First-principles data

GGA-PBEsol run on Hg2Pb3Se3Te2 (Cm, monoclinic) finished: V/N = 28.5 A^3/atom
HSE run on AlPd2Nb (P4/mmm, tetragonal) finished: V/N = 15.0 A^3/atom
r²SCAN+rVV10 run on Pd2PtZr (P4/mmm, tetragonal) finished: V/N = 16.0 A^3/atom
MACE-MPA-0 (machine-learned potential) run on CuCsSe (Cmcm, orthorhombic) finished: V/N = 44.2 A^3/atom
r²SCAN run on Pb3PtSeTe3 (R3m, rhombohedral) finished: V/N = 29.6 A^3/atom
r²SCAN run on In3AlZn2Zr2 (Fmmm, orthorhombic) finished: V/N = 19.2 A^3/atom
HSE run on RuCo2Si2 (I4/mmm, tetragonal), ε_biax = +1% in the (001) plane finished: V/N = 12.0 A^3/atom
GGA-PBEsol run on BiNbHf2 (P4/mmm, tetragonal) finished: V/N = 20.9 A^3/atom